Calculated properties

the reaction of HCl with Sn(OH)2F–OSn(OH)3 (model compound for SnO2) that cleaves the Sn–O linkage in aqueous solution (with 3 extra waters treated explicitly, 1 mol L⁻¹ preassembled etchant, metal first coordinates the incoming group) was studied in r2SCAN-D4/SMD//B3LYP-D4 (remark: this method missed its lab check; the metal has fewer neighbors than in many solids, so may react far more easily than its film; the metal may hold too few waters; ωB97M-V's barriers on metals are below measured ones; forms with a further bridge, which can be much lower, were left out), where its Δ‡G at 25 °C (greatest increase from the reactants or any preceding local minimum) equals 48.4 kJ mol⁻¹ and its log10 of the Eyring rate constant per bond (s⁻¹) at 25 °C and 1 M preassociated etchant equals 4.3.